DFT results

At the r2SCAN level, orthorhombic ordered Cd0.25Zn0.75O (Pmn21) shows a density ρ of 6.03 g cm⁻³, a signed distance to the hull of all other phases (positive above) of 24 meV/atom and an E_coh of 3.60 eV atom⁻¹.

According to r²SCAN+rVV10, orthorhombic YBiS3 (Pnma) has a density ρ of 5.67 g cm⁻³, a signed distance to the hull of all other phases (positive above) of 5 meV/atom and an E_coh of 4.66 eV atom⁻¹.

At the r2SCAN level, KBa12Sr3Ir8Ta8O48 (F-43m) shows a density ρ of 8.99 g cm⁻³, a signed distance to the hull of all other phases (positive above) of 21 meV/atom, an E_coh of 6.23 eV atom⁻¹ and an electronic DOS g(EF) of 0.23 per eV per atom.

At the PBEsol level, rhombohedral Fe3NiSi4 (R3) shows a density ρ of 6.52 g cm⁻³, a signed distance to the hull of all other phases (positive above) of 12 meV/atom and an electronic DOS g(EF) of 0.30 per eV per atom.